| Formula | Case | Theory | Remark | Result |
|---|---|---|---|---|
| O vacancy with 2 added F atoms near the amorphous HfO2/amorphous SiO2 interface | z = 5.5 Å into amorphous SiO2, with z = 0 at interface 1 | HSE | one site in one model | net spin polarization N↑ − N↓ in charge state 0 0.00 μB |
| O vacancy with added NH near the interface of SiO2 on the polar faces of 4H-SiC | depth 0.9 Å from interface 1 into amorphous SiO2, 4H-SiC Si face (0001) | HSE | one site in one model | net spin polarization N↑ − N↓ in charge state 0 0.00 μB |
| near-interface C_O plus H in an a-SiO2/a-InGaZnO4 stack | z = 1.2 Å into amorphous SiO2, with z = 0 at interface 1 | HSE | one site in one model; its depth differs with its charge | net spin polarization N↑ − N↓ in charge state +2 1 μB; peak single-atom spin from Hirshfeld population analysis, on C, in the +2 charge state 0.60 μB |
| Ga on Al's site near the interface of Al2O3 on Al0.25Ga0.75N(0001) | 1.7 Å into the amorphous Al2O3 from interface 1, the Ga face, (0001), of Al0.25Ga0.75N against Al2O3, at a site bonded to 5 O | HSE | one site in one model | net spin polarization N↑ − N↓ in charge state 0 0.00 μB; shortest interatomic distance from the Ga atom to a bonded neighbour, O, charge state 0 1.830 Å; IAO atomic charge of Ga for the defect in charge state 0 1.17 e |